First-principles data

Compound	Space group	Case	Method	Remark	Result
ScPd6Ga2	C2/m	(010) surface, 6.7 Å film	r2SCAN+SOC	-	calculated band gap 0.00 eV
Cd$_2$Ag$_3$CuGe$_2$Te$_8$	No. 5	-	r2SCAN	-	volume 31.1 Å³/atom
CuNi$_4$Se$_8$	No. 216	-	SevenNet-0 (machine-learned potential)	-	lowest optical phonon at the zone centre (negative if imaginary) 40.17 cm⁻¹
Al$_2$PAs	No. 115	-	r2SCAN	-	lattice constant a 3.941 Å; lattice constant c 5.572 Å
InTlSe(100)	No. 12	10.8 Å film	PBEsol	-	density of states within about 0.2 eV of the Fermi level 0.145 states/eV per atom
AlW$_4$Se$_8$	No. 216	-	mBEEF	-	density of states within about 0.4 eV of the Fermi level 0.570 states/eV per atom
Sr2Au6Ge3	P31m	Zn substituting for Au (3-fold site), 1 in 18	rev-vdW-DF2	-	density of states within about 0.4 eV of the Fermi level 0.393 states/eV per atom
GaIn$_2$Zr(100)	No. 139	6.1 Å film	HSE06	-	work function 4.18 eV
Al$_4$CoRu$_3$	-	(100) surface slab, about 8 Å thick ({110} on the underlying cubic axes)	HSE06	-	density of states within about 0.2 eV of the Fermi level 0.374 states/eV per atom
Al$_4$MgSr(10$\bar{1}$0)	No. 191	12.0 Å film	PBEsol	doubtful	density of states within about 0.2 eV of the Fermi level 0.553 states/eV per atom
GaCu$_4$Y$_5$	No. 123	Ga-site Ge (GeGa), 1 in 4	r2SCAN	-	density of states within about 0.4 eV of the Fermi level 0.643 states/eV per atom
In$_4$Se$_3$S	No. 44	Se-site Sb (SbSe) (site 1 of 3), 1 in 12	r2SCAN+rVV10	-	net spin moment of the cell 0.924 μB; largest spin moment on one atom 0.221 μB